Compound & Symmetry & System & Method & Result \\
\hline
sinoite (disilicon dinitride oxide) & - & Ce replacing Si & DFT-HSE06 & distance from the Ce atom to its nearest neighbour, O (charge -3) 2.18 Å; displacement of the Ce atom from the lattice site (charge -3) 0.80 Å \\
rhombohedral indium gallium zinc oxide (ZnInGaO$_{4}$) & R3m, rhombohedral & Ce replacing Zn & DFT-r2SCAN & distance from the Ce atom to its nearest neighbour, O (charge +2) 2.09 Å; displacement of the Ce atom from the lattice site (charge +2) 0.07 Å \\
anatase titanium dioxide & - & Ce replacing Ti & DD-RSH-CAM & distance from the Ce atom to its nearest neighbour, O (charge +4) 2.06 Å; displacement of the Ce atom from the lattice site (charge +4) 0.19 Å; distance from the Ce atom to its nearest neighbour, O (charge +3) 2.08 Å; displacement of the Ce atom from the lattice site (charge +3) 0.07 Å; distance from the Ce atom to its nearest neighbour, O (charge +2) 2.09 Å; displacement of the Ce atom from the lattice site (charge +2) 0.07 Å \\